{"compound": "La2InGaO6", "space_group": "P21/c", "method": "DFT-r2SCAN", "magnetic moment per atom [μB per atom]": 0.0}
{"compound": "NpB2C", "space_group": "R-3m", "method": "DFT-r2SCAN", "volume [Å^3/atom]": 11}
{"compound": "HfZrO2Se2", "space_group": "R3", "method": "an independent-particle absorption spectrum (r2SCAN, shifted to HSE06's gap)", "birefringence (λ = 589 nm)": 0.000, "calculated absorption onset relative to the band gap [eV]": 0.48}
{"compound": "CaPdF4", "space_group": "I4/mcm", "method": "DFT-r2SCAN", "magnetic moment per atom [μB per atom]": 0.0}
{"compound": "SrLaTcH6", "space_group": "P3m1", "method": "DFT-r2SCAN", "volume [Å^3/atom]": 11}
{"compound": "Sr3WO6", "space_group": "R-3", "method": "r2SCAN, of the electrons alone, at long wavelengths", "optical index n": 1.978, "linear birefringence": 0.012}
{"compound": "LiScAs2O7", "space_group": "C2", "method": "DFT-HSE06", "magnetic moment per atom [μB per atom]": 0.0}
{"compound": "K4TiO4", "space_group": "P-43m", "method": "a calculation of effective masses (r2SCAN on HSE06's structure, without spin-orbit coupling)", "⟨m_h*⟩ [m_e]": 29.69, "conduction-band density of states effective mass [m_e]": 0.61, "minimum directional electron effective mass [m_e]": 0.62, "effective electron mass m_n* in the direction of largest mass [m_e]": 0.62, "vertical energy gap from the conduction band edge to the next band up [eV]": 1.02, "hole density-of-states effective mass [m_e]": 32.82}
{"compound": "LiNi3Sn2", "space_group": "P6/mmm", "method": "DFT-r2SCAN", "formation energy [eV per atom]": -0.1}
{"compound": "Li3TaS4", "space_group": "I-42m", "method": "DFT-r2SCAN", "magnetic moment per atom [μB per atom]": 0.0}
{"compound": "KPb2SbTe4", "space_group": "R-3m", "method": "r2SCAN+rVV10", "remark": "without LO-TO splitting", "highest phonon wavenumber at q = 0 (without LO–TO splitting) [cm^-1]": 155}
{"compound": "NaAgNb2O6", "space_group": "R3", "method": "DFT-r2SCAN", "volume [Å^3/atom]": 12}
{"compound": "Li2InSn4", "space_group": "P4/mbm", "method": "phonons alone in r2SCAN, at 300 K", "r2SCAN electron mean free path at 300 K [nm]": 7.0}
{"compound": "LaNiGe", "space_group": "P213", "method": "r2SCAN+rVV10", "formation energy [eV per atom]": -0.7}
{"compound": "Sr3Ag2Ge2Te", "space_group": "P63/mmc", "method": "DFT-r2SCAN", "ρ_calc [g/cm^3]": 5.63, "cohesive energy (E_coh) [eV per atom]": 3.49, "N(E_F) [per eV per atom]": 0.164}
{"compound": "YBiTe2", "space_group": "Cmcm", "method": "vdW-DF-cx", "ρ_calc [g/cm^3]": 7.72, "energy above the lowest-energy combination of other phases [meV/atom]": 66, "N(E_F) [per eV per atom]": 0.31}
{"compound": "Li4Zn5Si3", "space_group": "P-6m2", "method": "r2SCAN+rVV10", "ρ_calc [g/cm^3]": 4.13, "energy above the lowest-energy combination of other phases [meV/atom]": 96, "cohesive energy (E_coh) [eV per atom]": 2.56, "N(E_F) [per eV per atom]": 0.21}
{"compound": "Ba2Mn2SbPF2", "space_group": "P4mm", "method": "DFT-HSE06", "calculated smallest direct gap [eV]": 1.32}
{"compound": "GeSb", "space_group": "Fm-3m", "method": "r2SCAN, for the best-conducting or the mean polarisation", "lowest plasmon energy for the most conductive or the average polarisation [eV]": 5.34}
{"compound": "Li2Ni4AlSi", "space_group": "P4/mmm", "method": "DFT-r2SCAN", "volume [Å^3/atom]": 11}
{"compound": "Zn2H4C(CO3)2", "space_group": "Cm", "system": "element: C", "method": "r2SCAN, initial state alone", "mean initial-state E_B(C 1s) [eV]": 283.71, "largest initial-state C 1s core-level shift between any two sites [eV]": 6.05}
{"compound": "Rb2CdIn4As", "space_group": "Pmmn", "method": "r2SCAN+rVV10", "magnetic moment per atom [μB per atom]": 0.0}
{"compound": "FrLaO2", "space_group": "R-3m", "method": "r2SCAN, of the electrons alone, at long wavelengths", "optical index n": 1.999, "linear birefringence": 0.082}
{"compound": "ZrSnF6", "space_group": "P2/c", "method": "DFT-HSE06", "calculated E_g [eV]": 5.0}
{"compound": "TaSbO4", "space_group": "C2/c", "method": "r2SCAN+rVV10", "energy above the lowest-energy combination of other phases [meV/atom]": 7}
{"compound": "KSbSe2", "space_group": "C2/c", "method": "DD-r2SCANH with spin-orbit coupling", "minimum direct energy gap less the fundamental gap with the dielectric-dependent hybrid DD-r²SCANH [eV]": 0.06}
{"compound": "KAs4O6I", "space_group": "P6/mmm", "method": "r2SCAN+rVV10", "static dielectric constant ε_0": 10}
{"compound": "AgAu3O6", "space_group": "P1", "method": "DFT-r2SCAN", "formation energy [eV per atom]": -0.1}
{"compound": "Cs4PbSbF3", "space_group": "P3m1", "method": "rev-vdW-DF2", "formation energy [eV per atom]": -1.9}
{"compound": "BaMg2IrH8", "space_group": "R-3m", "method": "r2SCAN+rVV10", "formation energy [eV per atom]": -0.4}
{"compound": "Nb2O5", "space_group": "I41/amd", "system": "gap: G0W0, wavelength: 589, thickness: 500", "method": "r2SCAN with independent particles and G0W0's gap", "spread in the absorption edge across light polarizations [eV]": 0.50, "abs. coeff. (589 nm) [per μm]": 0.00, "maximum theoretical power conversion efficiency (PCE) of a solar absorber layer 500 nm thick [%]": 0.0, "ion-clamped dielectric constant within the independent-particle approximation (IPA)": 5.07, "constringence": 17.3}
{"compound": "Ti3ON", "space_group": "Imm2", "method": "DFT-r2SCAN", "magnetic moment per atom [μB per atom]": 0.0}